DFT results

B3PW91 run on Rb2TiF6 (space group Fm-3m), on the lattice of Cs2TiF6 finished: computed E_gap = 7.48 eV